First-principles data

We ran PW91 on TiTa3O8 [P2/m] and found that its average DOS within approximately ±0.4 eV of the Fermi level is 0.445 states/eV per atom, its DOS spin polarization near EF is 14.77 % and its max. atomic spin moment ms is 0.340 Bohr magnetons.

We ran PBE on TiPdGe [P31m] and found that its average DOS within approximately ±0.4 eV of the Fermi level is 0.632 states/eV per atom.

We ran PBE on a B_C center (site 1 of 2) in Hf5Al2C3 [R-3m] (16.7% B substitution) and found that its average DOS within approximately ±0.4 eV of the Fermi level is 0.363 states/eV per atom.

When zirconium [Cmcm] is calculated with WC, the average DOS within approximately ±0.4 eV of the Fermi level is 1.130 states/eV per atom.

We ran PBEsol on Ru9Hg3BC2 [P-3m1] and found that its average DOS within approximately ±0.4 eV of the Fermi level is 1.165 states/eV per atom, its DOS spin polarization near EF is -9.12 % and its max. atomic spin moment ms is 0.229 Bohr magnetons.

We ran PBEsol on a Ga_Ge center (next to 5 Si, 2 Ta and 3 W) in TaWGe2Si2 [Amm2] (1 out of 12) and found that its average DOS within approximately ±0.4 eV of the Fermi level is 0.278 states/eV per atom.

We ran rVV10 on GaNi2Al [Fm-3m] and found that its average DOS within approximately ±0.4 eV of the Fermi level is 0.463 states/eV per atom.

We ran PBEsol on CoNi3Si8 [Cmmm] and found that its average DOS within approximately ±0.4 eV of the Fermi level is 0.221 states/eV per atom.

When Na4RuPtSb4 [P-1] is calculated with BLYP, the average DOS within approximately ±0.4 eV of the Fermi level is 0.477 states/eV per atom.

We ran PBEsol on Sb substituting for Nb in NbSi2C3 [I-4m2] (1 in 5) and found that its average DOS within approximately ±0.4 eV of the Fermi level is 0.276 states/eV per atom.

We ran PBEsol on a neutral Mn vacancy in L10 MnGa [P4/mmm] (32-atom cell) and found that its average DOS within approximately ±0.4 eV of the Fermi level is 0.547 states/eV per atom, its DOS spin polarization near EF is -26.36 %, its total spin moment per cell is 36.51 Bohr magnetons and its max. atomic spin moment ms is 2.550 Bohr magnetons.

We ran LDA on Hf2ZrSe3Te3 [P3m1] and found that its average DOS within approximately ±0.4 eV of the Fermi level is 0.241 states/eV per atom.

When Si substituting for Al (4-fold site) in BaIn2Al2 [Imm2] (10% Si) is calculated with PBE, the average DOS within approximately ±0.4 eV of the Fermi level is 0.325 states/eV per atom.

When a S_N center (next to 3 Mo and 3 Ti) in TiMo3N4 [P-3m1] (25% S substitution) is calculated with LDA, the average DOS within approximately ±0.4 eV of the Fermi level is 0.502 states/eV per atom.

We ran LDA on C49 TiSi2 [Cmcm] and found that its average DOS within approximately ±0.4 eV of the Fermi level is 0.299 states/eV per atom.

When a V_Al[0] center (site 3 of 3) in MoAl5 [P6322] (supercell of 36 atoms) is calculated with PBE, the average DOS within approximately ±0.4 eV of the Fermi level is 0.302 states/eV per atom.

We ran SCAN on a V_N[0] center (site 1 of 2) in Hf4CN3 [R-3m] (supercell of 32 atoms) and found that its average DOS within approximately ±0.4 eV of the Fermi level is 0.243 states/eV per atom.

We ran r2SCAN on Ni3AgCu2Sn2 [Cmmm] and found that its average DOS within approximately ±0.4 eV of the Fermi level is 0.483 states/eV per atom.

We ran rev-vdW-DF2 on ZrNb2TaSi8 [C222] and found that its average DOS within approximately ±0.4 eV of the Fermi level is 0.300 states/eV per atom.

When Hf2S2SeTe [P3m1] is calculated with optB88-vdW, the average DOS within approximately ±0.4 eV of the Fermi level is 0.196 states/eV per atom.

We ran AM05 on Se substituting for N (next to 4 Hf and 2 Zr) in Hf3Zr3C2N2 [P1] (1 in 6) and found that its average DOS within approximately ±0.4 eV of the Fermi level is 0.485 states/eV per atom.

When Ti5NiBPb2 [Amm2] is calculated with PBE, the average DOS within approximately ±0.4 eV of the Fermi level is 1.058 states/eV per atom, the DOS spin polarization near EF is -5.96 % and the max. atomic spin moment ms is 0.376 Bohr magnetons.

When MnZn [Pm-3m] is calculated with PBEsol, the average DOS within approximately ±0.4 eV of the Fermi level is 0.582 states/eV per atom, the DOS spin polarization near EF is -41.35 % and the max. atomic spin moment ms is 2.765 Bohr magnetons. As measured, Mn0.50Zn0.50 (alloy, β1, CsCl type, Pm-3m) has an ordered moment of 3.4 μB (for Mn, canted, total Mn moment, neutron diffraction).

When a Br_Se center (site 1 of 2) in Sn4S3Se2Te3 [Pm] (1 out of 4) is calculated with PBE+D3(BJ), the average DOS within approximately ±0.4 eV of the Fermi level is 0.282 states/eV per atom.